Within N12, monoclinic Pb3GeSe4 in C2/m (remark: doubtful: it includes the strain energy of another functional's geometry) is found to have an E_form of -0.25 eV per atom.
Ag2MgSiO4 in I-4 was studied in WC, where its electron band mass equals 0.35 m_0.